{"compound": "interface between ScSn2 and Si (110)", "method": "r2SCAN", "interfacial energy γ [J/m^2]": 0.52}
{"compound": "orthorhombic Ca3SiO (100)/cubic Ca3SnO (110) interface", "method": "r2SCAN+rVV10", "separation work [J/m^2]": 2.10, "shortest nearest-neighbour distance across the interface [Å]": 2.38, "interface dipole [eV]": -0.21}
{"compound": "interface between a-Al0.7Sm0.3O1.5 and GaN", "method": "r2SCAN with hybrid band edges", "remark": "a learned potential made the glass; this method failed a lab check: barrier for electrons; 4f levels left out", "CBO (barrier for electrons) [eV]": 2.154}
{"compound": "largely disordered NiZr on amorphous Al2O3 with 7 O/nm² between them", "method": "r2SCAN", "remark": "a learned potential made the glass; this method failed its lab check", "effective gate work function φm,eff [eV]": 3.661}